DFT (PBEsol) predicts that S at the Σ7 (321)[-111] STGB of bcc Mo (1 solute atom per 0.93 nm²) (remark: the same calculation in r2SCAN missed its lab check) has a ΔE_seg for the most stable segregation site, bulk Mo substitutional reference (negative = attractive) of -2.17 eV.